Calculations on the gas-phase EI fragmentation pathway Ga(GeH3)Cl2 + e⁻ → [GaCl2]⁺ + GeH3 + 2e⁻ with CCSD(T)//ωB97X-D3(BJ) (remark: not checked against measurements) yield a thermochemical threshold energy at 0 K of 11.00 eV.
Calculations on a substitutional boron impurity at the nitrogen site (B_N) in beta-Si3N4 (Wyckoff position 2c, coordinated by 3 Si at an average distance of 1.73 Å) with r²SCAN with HSE06 band edges yield a highest stable charge of 2 e and a lowest stable charge of -2 e.
Calculations on the transition state of the gas-phase reaction HfCp2Cl2 + cyclo[NHSiH2NHSiH2] → Hf(cyclo[NSiH2NHSiH2])Cp2Cl + HCl (singlet path; second reactant: a molecular model of a silazane ring of two Si; surface modeled: silicon nitride) with ωB97X-D3(BJ) yield a Hf-Cl distance (breaking bond) of 3.84 Å, a Hf-Cl Mayer bond order (breaking bond) of 0.16, a H-N distance (breaking bond) of 1.40 Å, a H-N Mayer bond order (breaking bond) of 0.25, a Hf-N distance (forming bond) of 2.14 Å and a Hf-N Mayer bond order (forming bond) of 0.75.
With r²SCAN+rVV10 with PBEsol's Born charges and ε∞, we obtain for a perovskite SrTiO3/BaTiO3 (001) superlattice (3 and 1 cation planes in turn, stress-free, space group Cm, pseudocubic axes a ≤ b, single domain at 0 K and fixed strain) (remark: this method missed its lab check; seems to include a switch that may be irreversible; the cell is polar, so this may be a frozen ferroelectric's response; its symmetry isn't settled; omits the quantum motion that keeps real SrTiO3 non-polar) a permittivity between fields of ±1 MV/cm (normal to the layers) of 268, a polarization induced by 1 MV/cm (normal to the layers, in the stiffer sense) of 7.93 μC/cm², an energy density stored at 1 MV/cm (normal to the layers, in the stiffer sense) of 3.47 J/cm³, a polarization induced by 1 MV/cm (normal to the layers, in the softer sense) of 39.43 μC/cm² and an energy density stored at 1 MV/cm (normal to the layers, in the softer sense) of 3.70 J/cm³.
With rev-vdW-DF2 with HSE06 band edges, we obtain for a substitutional phosphorus impurity at the oxygen site (P_O) in anatase TiO2 (I41/amd, No. 141) (atoms exchanged with reservoirs of the pure elements) (remark: an unsure finite-size correction; not checked against measurements) a formation energy with Fermi level in mid gap of -3.01 eV and a most stable charge with Fermi level in mid gap of 7 e.
Calculations on an F atom (in F3S; bonded to S; one of 3 alike) of reacted SF6 (split into F3S (on Ru) and 3 × F (on Ru)) on clean Ru(0001) (adsorbate coverage of 0.99 per nm²) with r²SCAN ΔSCF on r²SCAN+rVV10 geometries (remark: not checked against measurements; other products may be lower) yield a core-level F 1s binding-energy shift (relative to F bonded to S in gaseous SF6, after adding the adsorbate-free surface's work function) of -3.74 eV, an initial-state part of the F 1s shift (relative to F bonded to S in gaseous SF6, after adding the adsorbate-free surface's work function) of -0.09 eV and a final-state (screening) part of the F 1s shift (relative to F bonded to S in gaseous SF6, after adding the adsorbate-free surface's work function) of -3.65 eV.
With r²SCAN, we obtain for a substitutional niobium atom (Nb_Si) in c-Si (net magnetization 1 μB (q = 0), 2 μB (q = -1)) a mass-weighted displacement ΔQ between the charge states (0/-1) of 0.61 amu^½ Å and a largest displacement of an atom between the charge states (0/-1) of 0.02 Å.
Calculations on an adatom of Cl on free-standing puckered monolayer SnSe with dielectric-dependent range-separated hybrid r²SCAN (remark: one charge is never the lowest in HSE06 (negative U); such values missed their lab check) yield a transition level above valence band (+1/0) of 0.71 eV, a transition level below conduction band (+1/0) of 1.48 eV, a transition level relative to the vacuum level (+1/0) of -4.38 eV, a transition level above valence band (0/-1) of 0.70 eV, a transition level below conduction band (0/-1) of 1.49 eV and a transition level relative to the vacuum level (0/-1) of -4.38 eV.
Calculations on Hf0.5Zr0.5O2 (polar orthorhombic, Pca2_1) co-doped with La on 3.12% and Ga on 3.12% of cation sites, with charge-compensating vacancies on 1.56% of the O sublattice (zero external stress, single Hf15Zr15LaGaO63 SQS cell, concerted ferroelectric switching by O migration across the cation layers via Pbcm) with PBEsol (remark: the same calculation in r2SCAN+rVV10 missed its lab check; real films switch at far lower fields) yield an intrinsic coercive field from the path's steepest slope (forward) of 16.1 MV/cm and an intrinsic coercive field from the path's steepest slope (backward) of 15.7 MV/cm.
With HSE06, we obtain for a substitutional niobium impurity at the silicon site (Nb_Si) in low quartz (SiO2) (net magnetization 1 μB (q = 0), 2 μB (q = -1)) (remark: such values missed their lab check) an emission width at 0 K (hole capture at charge -1) of 0.63 eV.
Calculations on an In atom (with a share of the trapped electrons; neighbours O at 2.23, 2.23, 2.24 and 2.38 Å; nearest metal In at 2.81 Å; 4.25 Å from the defect) at interstitial H (charge -1; as a hydroxyl; nearest metals Zn at 2.3 Å, Ga at 2.5 Å, In at 2.7 Å, In at 2.7 Å and In at 2.7 Å) in amorphous oxide with a metal composition of In:Ga:Zn = 3:2:1 with HSE06 ΔSCF on r²SCAN geometries (remark: not checked against measurements; a learned potential made the glass; it may ionize in a larger cell; metals trap two of the electrons, and in HSE06 such forms are almost never as stable as charge +1; includes a lasting rearrangement of the glass; without the cell's charged background, about 0.2 eV higher per unit of positive charge) yield a core-level In 3d binding-energy shift (relative to its element's mean in the defect-free film) of -0.28 eV.
With RPBE//rev-vdW-DF2, we obtain for the reaction Mo(CH2CHCH2)Cp(CO)2* → Mo(CH2CHCH2)Cp(CO)* + CO* on Mo(321) (remark: the barrier may be far too high, as the path may not begin at the reactant's lowest pose) an activation barrier from the adsorbed reactant of 0.98 eV and an energy of the transition state relative to the gas-phase reactant of -1.37 eV.
Calculations on the appearance of Cl⁺ from gaseous AgCl(N2) under electron impact (co-products: Ag(N2) + 2 e⁻) with CCSD(T)//ωB97X-D3(BJ) (remark: not checked against measurements; a ligand is only loosely held, with no true bond) yield a thermochemical threshold energy at 0 K of 16.57 eV.
Calculations on WI* on W(110) with rev-vdW-DF2 (remark: a pose with a barely broken bond is lower; some starts fell apart, so it may be short-lived) yield a net Bader charge on the adsorbate of -0.21 e, a work function change on adsorption (one adsorbate per 1.14 nm²) of 0.34 eV and a highest harmonic wavenumber of the adsorbate of 228 cm-1.
With r²SCAN+rVV10, we obtain for an inhibitor layer of methanesulfonic acid (bound by MeSO3H + OH* → CH3SO3* + H2O) on amorphous HfO2 with 6.7 OH per nm² (1.19 nm² cell, 0.8 molecules per nm²) (remark: one patch of a glass that a learned potential made) a highest occupied level of the slab (relative to vacuum) of -5.42 eV and a lowest unoccupied level of the slab (relative to vacuum) of -1.14 eV.
With r²SCAN-D4//ωB97X-D3(BJ), we obtain for the reaction Co(CO)(NO)(g) + e⁻ → Co(NO)⁻(g) + CO⁺(g) + e⁻ (remark: not checked against measurements) a thermochemical threshold energy at 0 K of 14.92 eV.